Mn replacing Si at the bilayer graphene/C54 TiSi2(001) coincidence interface, coverage one atom per 0.59 nm², 1:4 matching of surface cells, rotation 0.1°, graphene strain -2.8% and -3.4%, lattice setting a ≤ b ≤ c by r2SCAN+rVV10 (remark: not checked against measurements; an idealized interface, with no sites tried inside the graphene; the fracture surfaces are metastable) => free-surface segregation energy from a substitutional site in bulk TiSi2 (negative if bound) (solute on the TiSi2 fracture surface) -1.79 eV
silicon substituted on a Ti site at the CSL interface between C54-type TiSi2(001) and N-terminated wurtzite AlN(000-1), one antisite atom per 0.79 nm², matched at 4:9 surface cells, rotated by 0.1°, AlN strained by 2.5% and 1.9%, with a the shortest axis and c the longest by r2SCAN meta-GGA (remark: not checked against measurements; an idealized interface, with no sites tried inside the AlN; the fracture surfaces are metastable; may depend strongly on the coverage; the conductor would break within itself first; includes a transfer of charge that parted faces wouldn't have) => free-surface segregation energy from a substitutional site in bulk TiSi2 (negative if bound) (antisite atom on the AlN fracture surface) -6.86 eV
Mn substituting for Si at the coincidence interface of C54 TiSi2(001) with Ti-terminated TiN(111), one solute atom per 1.38 nm², matched at 7:19 surface cells, rotated by 4.2°, TiN strained by -3.1% and -3.6%, with a the shortest axis and c the longest by r2SCAN meta-GGA (remark: not checked against measurements; an idealized interface, with no sites tried inside the TiN; may depend strongly on the coverage; the host has moments that may be an artifact; the interface was relaxed in a higher electronic state; the conductor would break within itself first) => free-surface segregation energy from a substitutional site in bulk TiSi2 (negative if bound) (solute on the TiSi2 fracture surface) -1.75 eV